Simulation summary

TiNbMnRu in P4mm
functional: DFT (LDA)
electronic DOS in a window of about ±0.2 eV centered on the Fermi energy: 0.328 states/eV per atom

Ag2SnSe3, slab model of the (010) surface, approximately 13 Å thick, {110} in cubic notation, with sulfur replacing the outermost selenium
functional: DFT-HSE06
computed E_g (direct): 0.363 eV

SrMg3C8 in Cm
functional: DFT-HSE06
mass density: 2.551 g/cc
average nearest-neighbour interatomic distance: 1.609 angstrom
cell length a: 13.79 angstrom
b-axis length: 3.614 angstrom
lattice constant c: 6.879 angstrom
β (conventional cell): 103.0 °

NiSi2, slab model of the (311) surface, thickness ≈ 15 Å, Al substituted for the outermost Si
functional: DFT-r2SCAN
vacuum work function: 4.8 eV

Ta6V7 in R-3m, (10-11) surface, 4.3 Å film
functional: DFT-HSE06
electronic DOS in a window of about ±0.2 eV centered on the Fermi energy: 0.935 states/eV per atom

TlFeBr3 in Pnma, no. 62, (010) slab, slab thickness = 3.8 Å
functional: DFT-HSE06
magnetization M: 0.8 μ_B/atom

Pt2CuZn in I4/mmm, no. 139, (100) slab, slab thickness = 4.0 Å
functional: DFT-PBEsol
vacuum work function: 5.3 eV

Nb4C2SiGe in P-6m2
functional: vdW-DF
electronic DOS in a window of about ±0.4 eV centered on the Fermi energy: 0.397 states/eV per atom